Task: estimate the PBEsol on HSE06 geometries result for a H interstitial defect adjacent to a Cl atom occupying a C lattice site (H_{i}–Cl_{C}) in 4H-SiC (4H polytype, charge -1, spin 1/2, on the hexagonal site of C, about C1 symmetry, nucleus: C with 4 Si at 1.88 to 1.91 Å, 4.4 Å from the atom with the most spin).
Answer: isotropic ¹³C hyperfine coupling constant 21.1 MHz, ¹³C anisotropic hyperfine parameter b (A∥ = a + 2b) 1.57 MHz and integrated spin magnetization in the atom's Voronoi volume 0.016 electrons

Task: estimate the hybrid DFT (HSE06) result for a substitutional Cl atom (Cl_{C}) in cubic diamond (C) (charge 0, spin 3/2, about C2v symmetry, nucleus: C with 4 C at 1.51 to 1.58 Å, 3.2 Å from the atom with the most spin, mean of 4 alike) (remark: the ground state is unsure).
Answer: isotropic ¹³C hyperfine coupling constant 8.01 MHz, ¹³C anisotropic hyperfine parameter b (A∥ = a + 2b) 0.47 MHz, integrated spin magnetization in the atom's Voronoi volume 0.012 electrons, site-projected net spin of s character (PAW sphere) 0.003 electrons and atomic p spin population ρ_p (PAW sphere) -0.005 electrons

Task: estimate the DD-PBE0 on HSE06 geometries result for a C atom occupying an O lattice site adjacent to a C atom occupying an O lattice site (C_{O}–C_{O}) in monoclinic HfO2 (charge +1, spin 1/2, on the O site with 3 Hf at a mean 2.08 Å and the O site with 3 Hf at a mean 2.08 Å, about C1 symmetry, nucleus: C with 1 C at 1.30 Å and 3 Hf at 2.22 to 2.67 Å, part of the defect, 1.3 Å from the atom with the most spin).
Answer: isotropic ¹³C hyperfine coupling constant 6.63 MHz, ¹³C anisotropic hyperfine parameter b (A∥ = a + 2b) 24.2 MHz and integrated spin magnetization in the atom's Voronoi volume 0.261 electrons

Q: What does r2SCAN on HSE06 geometries give for a C atom occupying an O lattice site adjacent to a C atom occupying an O lattice site (C_{O}–C_{O}) in quartz (SiO2) (space group #154) (charge -1, spin 1/2, about C1 symmetry, nucleus: C with 1 C at 1.48 Å and 2 Si at 1.80 to 1.81 Å, part of the defect and with the most spin) (remark: in a test radical the isotropic part was over 25% off the all-electron value)?
A: The isotropic ¹³C hyperfine coupling constant is 44.8 MHz and the ¹³C anisotropic hyperfine parameter b (A∥ = a + 2b) is 35.4 MHz.

Task: estimate the hybrid DFT (HSE06) result for a C atom occupying an O lattice site (C_{O}) in monoclinic ZrO2 (charge +2, spin 1, on the O site with 3 Zr at a mean 2.09 Å, about C1 symmetry, nucleus: C with 1 O at 1.32 Å and 3 Zr at 2.37 to 2.44 Å, part of the defect and with the most spin) (remark: this charge is never the stable one; the ground state is unsure).
Answer: isotropic ¹³C hyperfine coupling constant 65.5 MHz, ¹³C anisotropic hyperfine parameter b (A∥ = a + 2b) -31.0 MHz, integrated spin magnetization in the atom's Voronoi volume 1.206 electrons, site-projected net spin of s character (PAW sphere) 0.039 electrons and atomic p spin population ρ_p (PAW sphere) 0.614 electrons